First-principles data

- UPa2Cs2Se6 (C2/m): r2SCAN+rVV10 volume 35.9 Å^3/atom
- Sn2Ni2Gd (P4/nmm): r2SCAN volume 19.3 Å^3/atom